DFT results

compound, system, method, remark, result
H-free amorphous silicon oxycarbide with 9 at.% C (Si42C10O64 model), "reaction Si-O + HCl → Si-Cl + H-O of one molecule with one Si-O bond, attack at the Si of one SiO3C1 unit, 1.66 Å bond taken as typical, leaving O shared by 2 Si with a bridging angle of 129°", r²SCAN+rVV10, this method missed its lab check on reaction energies; the glass is a bond-switching model, "ΔG_rxn (25 °C, each gas at 1 bar) 1.83 eV; ΔG_rxn (400 °C, each gas at 1 bar) 2.42 eV; ΔG_rxn (900 °C, each gas at 1 bar) 3.17 eV"
amorphous Y2Si2O7 network, "reaction Y-O + H2O → Y-OH + H-O of one molecule with one Y-O bond, for one 2.31 Å bond chosen as representative, with 7 O around the Y under attack and 1 Si plus 2 Y around the leaving O, at 87° and 127° to the bond", r²SCAN+rVV10, this method missed its lab check on reaction energies; a learned potential made the glass; other bonds change too; the search is unsure in glasses with a metal; the attacked bond doesn't fully break, "ΔG_rxn (25 °C, each gas at 1 bar) 0.47 eV; ΔG_rxn (400 °C, each gas at 1 bar) 1.11 eV; ΔG_rxn (900 °C, each gas at 1 bar) 1.91 eV"
amorphous HfO2 network, "reaction Hf-O + H2O → Hf-OH + H-O of one molecule with one Hf-O bond, for cleavage of one 2.08 Å bond selected for a low transition-state energy, where the attacked Hf has 6 O neighbors and the departing O has 3 Hf neighbors, with angles of 106° and 147° to the bond at that O", r²SCAN+rVV10, this method missed its lab check on reaction energies; a learned potential made the glass; other bonds change too; the search is unsure in glasses with a metal; the attacked bond doesn't fully break, "ΔG_rxn (25 °C, each gas at 1 bar) -0.26 eV; ΔG_rxn (400 °C, each gas at 1 bar) 0.41 eV; ΔG_rxn (900 °C, each gas at 1 bar) 1.26 eV"
amorphous SiO2 with one OH group to six Si (modelled as Si36O75H6), "reaction Si-O + H2O → Si-OH + H-O of one molecule with one Si-O bond, at one 1.61 Å bond picked as typical, with the attacked Si bonded to 4 O, and the leaving O to 2 Si at an angle of 171° to the bond", r²SCAN+rVV10, this method missed its lab check on reaction energies; the glass is a bond-switching model, "ΔG_rxn (25 °C, each gas at 1 bar) 0.41 eV; ΔG_rxn (400 °C, each gas at 1 bar) 1.00 eV; ΔG_rxn (900 °C, each gas at 1 bar) 1.74 eV"
amorphous Hf2Si2O5N2 network, "reaction Hf-N + HF → Hf-F + H-N of one molecule with one Hf-N bond, representative scissile bond of 2.21 Å, attacked Hf center bearing 5 O and 1 N, departing N bearing 1 Si and 3 Hf, angled 99°, 104° and 120° from that bond", r²SCAN+rVV10, this method missed its lab check on reaction energies; a learned potential made the glass; other bonds change too; the search is unsure in glasses with a metal; the molecule splits at another bond first; the attacked bond doesn't fully break, "ΔG_rxn (25 °C, each gas at 1 bar) -0.17 eV; ΔG_rxn (400 °C, each gas at 1 bar) 0.44 eV; ΔG_rxn (900 °C, each gas at 1 bar) 1.23 eV"
hydrogenated amorphous silicon carbon nitride (SiCN:H) with 39 at.% H (model composition Si36N22C28H54), "reaction Si-N + H2O → Si-OH + H-N of one molecule with one Si-N bond, at one 1.72 Å bond taken as typical, where the attacked silicon bonds to 3 N and 1 C and the departing nitrogen to 1 H and 2 Si, making angles of 118° and 128° with the bond", r²SCAN+rVV10, this method missed its lab check on reaction energies; the glass is a bond-switching model, "ΔG_rxn (25 °C, each gas at 1 bar) 0.99 eV; ΔG_rxn (400 °C, each gas at 1 bar) 1.63 eV; ΔG_rxn (900 °C, each gas at 1 bar) 2.45 eV"
amorphous Nb2O5 network, "reaction Nb-O + H2O → Nb-OH + H-O of one molecule with one Nb-O bond, one representative site, d(Nb–O) = 2.05 Å, ∠Nb–O–Nb = 110°, attacked Nb bound to 7 O, leaving O to 2 Nb", r²SCAN+rVV10, this method missed its lab check on reaction energies; a learned potential made the glass; other bonds change too; the search is unsure in glasses with a metal; the attacked bond doesn't fully break, "ΔG_rxn (25 °C, each gas at 1 bar) 0.16 eV; ΔG_rxn (400 °C, each gas at 1 bar) 0.80 eV; ΔG_rxn (900 °C, each gas at 1 bar) 1.61 eV"
"Si-rich hydrogenated amorphous silicon nitride (a-SiN:H, 13 at.% H, Si52N56H16 supercell)", "reaction Si-Si + H2O → Si-OH + H-Si of one molecule with one Si-Si bond, scission of a representative 2.5 Å Si–Si bond, attacked end attached to 3 N and 1 Si, leaving end to 3 N and 1 Si at 81°, 109° and 133° relative to the scissile bond", r²SCAN+rVV10, this method missed its lab check on reaction energies; the glass is a bond-switching model; the attacked bond doesn't fully break, "ΔG_rxn (25 °C, each gas at 1 bar) 0.09 eV; ΔG_rxn (400 °C, each gas at 1 bar) 0.76 eV; ΔG_rxn (900 °C, each gas at 1 bar) 1.63 eV"
amorphous Ta2O5, "reaction Ta-O + NH3 → Ta-NH2 + H-O of one molecule with one Ta-O bond, at one 2.07 Å bond picked as typical, with the attacked Ta bonded to 6 O, and the leaving O to 3 Ta at angles of 106° and 106° to the bond", r²SCAN+rVV10, this method missed its lab check on reaction energies; a learned potential made the glass; other bonds change too; the search is unsure in glasses with a metal; the attacked bond doesn't fully break, "ΔG_rxn (25 °C, each gas at 1 bar) 2.04 eV; ΔG_rxn (400 °C, each gas at 1 bar) 2.69 eV; ΔG_rxn (900 °C, each gas at 1 bar) 3.49 eV"
low-k organosilicate glass (SiCOH) with a 2:3 CH3:Si ratio (Si27C18O45H54 supercell), "reaction Si-CH3 + H2S → Si-SH + CH4 of one molecule with one Si-CH3 bond, single site chosen for a low-energy transition state: bond length 1.84 Å, Si under attack with 3 O and 1 C neighbors, departing C with 3 H and 1 Si neighbors and angles to the bond of 109°, 112° and 112°", r²SCAN+rVV10, this method missed its lab check on reaction energies; the glass is a bond-switching model, "ΔG_rxn (25 °C, gas-phase byproduct, each gas at 1 bar) -0.61 eV; ΔG_rxn (400 °C, gas-phase byproduct, each gas at 1 bar) -0.56 eV; ΔG_rxn (900 °C, gas-phase byproduct, each gas at 1 bar) -0.47 eV"
amorphous ZrO2 network, "reaction Zr-O + H2O → Zr-OH + H-O of one molecule with one Zr-O bond, one bond chosen as representative, 2.02 Å long, coordination 7 O at the attacked Zr and 3 Zr at the leaving O, angles to the bond at that O 107° and 145°", r²SCAN+rVV10, this method missed its lab check on reaction energies; a learned potential made the glass; other bonds change too; the search is unsure in glasses with a metal; the attacked bond doesn't fully break, "ΔG_rxn (25 °C, each gas at 1 bar) 0.97 eV; ΔG_rxn (400 °C, each gas at 1 bar) 1.64 eV; ΔG_rxn (900 °C, each gas at 1 bar) 2.49 eV"
amorphous Zr2Al2O7, "reaction Al-O + HF → Al-F + H-O of one molecule with one Al-O bond, at one 1.84 Å bond picked for a low transition state, with the attacked Al bonded to 5 O, and the leaving O to 2 Al and 1 Zr at angles of 99° and 106° to the bond", r²SCAN+rVV10, this method missed its lab check on reaction energies; a learned potential made the glass; other bonds change too; the search is unsure in glasses with a metal; the molecule falls apart with no barrier; the attacked bond doesn't fully break, "ΔG_rxn (25 °C, each gas at 1 bar) -0.76 eV; ΔG_rxn (400 °C, each gas at 1 bar) -0.16 eV; ΔG_rxn (900 °C, each gas at 1 bar) 0.61 eV"